Simulation summary

formula; symmetry; method; formation energy [eV per atom]
Sr2ScTaO6; P4/mmm; LAK; -3.52
TiCr5; C2/m; r2SCAN meta-GGA; 0.24
TaVNi6; Cmmm; SevenNet-0 (machine-learned potential); -0.32
Mg2SnO4; Pbam; DFT (PBEsol); -2.35
ordered Hf1.5Ti0.5Pd; P4mm; PET-OMat-S (machine-learned potential); -0.50
Zn2Sn2AsBiSb2; C2; r2SCAN+D3(BJ)+SOC; -0.07
Ta4NbVC3; P3m1; HSE06 hybrid DFT; -0.71
Sc5InAlN7; R3m; PET-OMat-S+D3(BJ) (machine-learned potential); -1.66